Simulation summary

When Al2 Co1 Fe1 Ir2 Sc2 in P$\bar{4}$m2, #115 is calculated with DFT (PBEsol), the density is 9.576 g/cm³, the average distance from each atom to its closest neighbor is 2.622 Å, the unit cell dimension a is 4.289 Å, the length of lattice vector c is 6.063 Å and the ⟨d⟩ from the Sc site to its 8 NNs is 2.626 Å.
When Pd2CoSn in F-43m is calculated with DFT (r2SCAN), the density is 10.45 g/cm³, the average distance from each atom to its closest neighbor is 2.721 Å, the unit cell dimension a is 6.284 Å and the ⟨d⟩ from the Pd site to its 8 NNs is 2.721 Å.
We ran DFT (r2SCAN) on Nb2 V9 in C2/m, #12 and found that its density is 6.853 g/cm³, its average distance from each atom to its closest neighbor is 2.583 Å, its unit cell dimension a is 14.46 Å, its b is 4.236 Å, its length of lattice vector c is 5.096 Å and its conventional unit-cell parameter β is 90.49 °.
When Lu2 O5 Pb2 in P4/mmm, #123 is calculated with hybrid DFT (HSE06), the density is 9.523 g/cm³, the average distance from each atom to its closest neighbor is 2.278 Å, the unit cell dimension a is 4.256 Å, the length of lattice vector c is 8.127 Å and the mean radius of the first coordination shell around the lead site is 2.966 Å.